Computed values

When an O atom (bonded to 2 In and 1 Ga; 3.27 Å from the defect) at interstitial H (charge +1; as a hydroxyl; nearest metals Ga at 2.4 Å, Ga at 2.6 Å, In at 2.7 Å, In at 2.8 Å and Ga at 2.9 Å) in a-InGaZnO4 (cooling rate 270 K/ps) is calculated with LAK on r2SCAN geometries (remark: such values missed their lab check; a learned potential made the glass), the C_Q(¹⁷O) is 5.29 MHz.